Simulation summary

Calculations on oxygen interstitial at the P-core Lomer edge dislocation in GaP [F-43m, no. 216] (Burgers vector 1/2⟨110⟩, line along ⟨110⟩, glide plane (001), core structure: 5/7 ring, one defect per 15.4 Å of line) with DFT (r2SCAN) (remark: the crystal between the cell's cores is strongly sheared) yield an O nearest-neighbour distance at the dislocation core (q = 0) of 1.59 Å, a q_Löwdin(O) at the dislocation core, defect charge q = 0 of -0.73 e, a separation between the most favourable binding site and the centre of the dislocation core in charge state 0 of 2.5 Å and an excess Voronoi cell volume in the defect-free core at its preferred segregation site (charge state 0) of 10.8 %. With transition-state theory on HSE06-D3(BJ)//r²SCAN+rVV10, we obtain for Si2Cl6 adsorbed on silicon (100) surface, 2×1 dimer reconstruction, with one hydrogen atom on each dimer atom (1.18 nm² slab cell, gas phase at 10 Pa) (remark: not checked against measurements) a lg θeq for molecular adsorption at 250 °C, with no reactions considered of -7.4. With PBEsol + defect scattering theory, we obtain for the point defect Ag_Al in CuAl2 [I4/mcm, no. 140] (remark: not checked against measurements) a direction-averaged residual resistivity per atomic percent in the dilute limit of 3.67 μΩ cm per at.%. With PBE0-D3(BJ), we obtain for the gas-phase reaction SiH3(OtBu) → SiH3(OH) + Me2C=CH2 (remark: not checked against measurements) a HTS − H_reactants at 298 K, single step of 223.3 kJ/mol and a single-step entropy of the transition state relative to the reactants at 298 K and 1 bar of 13 J/(mol K). With transition-state theory on r²SCAN+rVV10, we obtain for the reaction Mg-O + H2O → Mg-OH + H-O of one molecule with one Mg-O bond in non-crystalline MgSiO3 (a single bond of length 1.91 Å selected for low TS energy, target Mg bound to 5 O, departing O bound to 1 Si plus 2 Mg at 88° and 170° from the bond) (remark: not checked against measurements; a learned potential made the glass; other bonds change too; the search is unsure in glasses with a metal; the attacked bond doesn't fully break; no tunnelling or back reaction) a log10 of the reaction rate per bond in s⁻¹ at 400 °C, in equilibrium with the gas at 1 bar of 9.0 and a log10 of the reaction rate per bond in s⁻¹ at 900 °C, in equilibrium with the gas at 1 bar of 8.5. With hybrid DFT (HSE06), we obtain for Au on Hf's site in monoclinic HfO2 [P21/c] (net spin 1 μB at charge -2 and 0 μB at charge -3) (remark: it has rearranged away from the named sites; such values missed their lab check) an E(q = -2, Req of q = -3) − E(q = -2, Req of q = -2) of 2.13 eV and an E(q = -3, Req of q = -2) − E(q = -3, Req of q = -3) of 1.64 eV. With PBEsol ΔSCF on HSE06 geometries, we obtain for an N atom (bonded to 4 Ga at 1.91 to 1.97 Å; 2.4 Å from the defect's centre; 6.1 Å into the GaN from the interface at the N face (000-1) of GaN) at interstitial H (charge -1; 5.5 Å into the GaN from the interface at the Ga face (0001) of GaN) in a stack of epitaxial Al0.25Ga0.75N constrained to the in-plane lattice of its GaN(0001) substrate (remark: atoms' shifts narrowly missed their lab check; one small model of the interface; the alloy is an ordered stand-in) a N 1s core-level shift (CLS) from the mean binding energy inside the GaN in the absence of the defect of -0.75 eV, a ΔE_init(N 1s) relative to the mean binding energy inside defect-free GaN of -0.72 eV and a total N 1s BE shift minus its initial-state part (ref. mean line inside defect-free GaN) of -0.03 eV. Calculations on one NH3 molecule in hydrogenated amorphous silicon carbonitride (SiCN:H) with 21% H (modelled as Si46N32C26H28) (at one cell's lowest site, centred 0.46 Å from the nearest atom of the undisturbed glass, closest contact H to N 1.43 Å, at rest) with r²SCAN+rVV10 (remark: the glass is a bond-switching model; bonds of the glass change; for the intact gas, which may also react with the glass; counted from a lower form of the glass) yield a harmonic vibrational frequency of the guest's 7th highest mode with the glass atoms frozen of 1090 1/cm, a harmonic vibrational frequency of the guest's 8th highest mode with the glass atoms frozen of 940 1/cm, a harmonic vibrational frequency of the guest's 9th highest mode with the glass atoms frozen of 670 1/cm, a harmonic vibrational frequency of the guest's 10th highest mode with the glass atoms frozen of 620 1/cm, a harmonic vibrational frequency of the guest's 11th highest mode with the glass atoms frozen of 470 1/cm and a harmonic vibrational frequency of the guest's 12th highest mode with the glass atoms frozen of 250 1/cm. Calculations on cyclo[CCH2CH2CHCHCH2CH2CH]* + * → cyclo[CCH2CH2CHCCH2CH2CH]* + H* over Ir(111) with harmonic transition-state theory on r²SCAN+rVV10//rev-vdW-DF2 (remark: the same calculation in rev-vdW-DF2 missed its lab check on barriers) yield a log10 kf(200 °C) in s⁻¹ of 13.0, a log10 kf(300 °C) in s⁻¹ of 13.1, a log10 kf(400 °C) in s⁻¹ of 13.1 and a 300 °C reverse rate constant per site at unit coverages, log10(k/s⁻¹) of 6.7. Calculations on the reaction Ru(C2H5)(Cp)* → Ru(Cp)* + C2H5* on Ru(0001) with r²SCAN+rVV10//rev-vdW-DF2 (remark: the same calculation in rev-vdW-DF2 missed its lab check; no saddle, as the path falls straight to the products) yield an Ea along the proposed path (from the adsorbed reactant) of 0.19 eV. Calculations on In-Ga-Zn oxide (amorphous, 1:2:1 metal atomic ratio) (free of defects) with r²SCAN with semicore states (remark: such values missed their lab check, which had only other elements; a learned potential made the glass) yield a ¹¹⁵In ⟨abs(C_Q)⟩ (mean over 4 quenched cells) of 225 MHz, an average magnitude of the ¹¹⁵In quadrupole coupling constant C_Q, lowest of 4 melt-quenched structures of 210 MHz, a highest per-sample mean magnitude of the ¹¹⁵In nuclear quadrupole coupling constant C_Q across 4 quenched samples of 240 MHz and a scatter (1σ) of the mean size of the quadrupole coupling C_Q of ¹¹⁵In (over 4 quenched samples) of 16 MHz. Calculations on an O atom (bonded to 2 In, 1 Ga and 1 Zn; 2.52 Å from the defect) at an O vacancy holding two H (charge 0; as two H on metals; the missing O was bonded to 2 In and 1 Ga; nearest metals Ga at 1.7 Å, In at 2.0 Å, In at 2.4 Å, Ga at 3.3 Å and Zn at 3.8 Å) in a-InGaZnO4 at a low density of 4.75 g/cm³ with HSE06 on r²SCAN geometries (remark: such values missed their lab check; a learned potential made the glass) yield a C_Q(¹⁷O) of 4.38 MHz. Calculations on near-interface oxygen vacancy in a-HfO2/a-InGa3Zn2O8 (site with 2 Ga and 1 In neighbors in amorphous InGa3Zn2O8, 5.0 Å away from interface 2) with HISS (remark: one site in one model; one charge is only metastable; the glass itself may hold the carrier; a nearby site is lower; a lower state of another sort isn't counted; includes a wider rearrangement of the stack; not converged with the cell's size; a lower structure may be missing; the same calculation in HSE06 missed its lab check) yield a Fermi level above the amorphous InGa3Zn2O8 VBM at which charge states +2 and 0 have equal formation energy of 3.90 eV. With DFT (r2SCAN), we obtain for Mg-decorated Σ5 (310)[001] symmetric tilt GB in face-centred cubic Cu (GB solute coverage = 1.24 atoms nm⁻²) (remark: this method missed its lab check) a ΔE_seg of the lowest-energy segregation site vs. the most stable bulk Cu site (negative = favourable) of -0.93 eV. With RPBE//rev-vdW-DF2, we obtain for the surface reaction O2_ads → 2 O_ads at the Al/Sc-terminated (111) surface of Al3Sc (remark: not checked against measurements) a reaction energy with each species adsorbed separately of -5.34 eV. With PBE0-D3(BJ), we obtain for the gas-phase reaction Zr(OMe)3(OiPr) → Zr(OMe)3 + OiPr (remark: not checked against measurements) a BDE_298 of 457.5 kJ/mol and a molar reaction entropy Δ_rS_m at 298 K and 1 bar of 185 J/(mol K).